## ScTi₁₅Ni₈ in R-3m
HSE06 results
average DOS within approximately ±0.4 eV of the Fermi level: 0.557 states/eV per atom